{"compound": "2H-aluminum nitride", "system": "Ca incorporated on the Al sublattice (Ca_Al), charge 0, spin 1/2, about Cs symmetry, nucleus: Al with 4 N at 1.88 to 1.90 Å, 3.27 Å from the atom with the most spin", "method": "DFT-HSE06", "remark": "the isotropic part lacks core polarization", "smallest-magnitude principal value of the ²⁷Al hyperfine tensor [MHz]": -0.13, "intermediate-magnitude principal value of the ²⁷Al hyperfine tensor [MHz]": -0.29, "principal ²⁷Al hyperfine coupling of largest magnitude [MHz]": 1.84}